crystal	symmetry	system	method	remark	result
alpha-AlNaO$_{2}$	-	-	HSE06	-	calculated VBM–CBM gap 6.91 eV
monoclinic aluminum niobium oxide (AlNbO$_{4}$)	P2/c	(100)-plane biaxial strain: +1%	HSE06	-	calculated direct band gap 4.830 eV
rhombohedral barium molybdenum fluoride (BaMoF$_{6}$)	R$\bar{3}$m	-	MACE-MPA-0 (machine-learned potential)	without LO-TO splitting	highest Γ-point phonon frequency 558 1/cm
orthorhombic ordered Ba$_{0.25}$Ca$_{0.75}$S	Cmmm	-	SevenNet-l3i5+D3(BJ) (machine-learned potential)	-	atomic volume 25.0 A^3/atom
monoclinic barium calcium oxide (Ba$_{2}$CaO$_{3}$)	C2/c	[001]–[010] shear strain: +3.6%	DD-r²SCANH	-	calculated VBM–CBM gap 5.68 eV
hexagonal ordered SrZnGe$_{0.5}$Sn$_{0.5}$	P$\bar{6}$m2	-	SCAN+rVV10	-	calculated VBM–CBM gap 0.00 eV
rhombohedral BaSeSO$_{6}$	R3	(0001)-plane biaxial strain: -0.8%	rVV10	-	frequency of the lowest Γ-point optical mode (negative values denote imaginary frequencies) 68.27 1/cm
trigonal RuSrTeO$_{6}$	P312	-0.8% axial strain in the [0001] direction	r2SCAN	-	frequency of the lowest Γ-point optical mode (negative values denote imaginary frequencies) 126.4 1/cm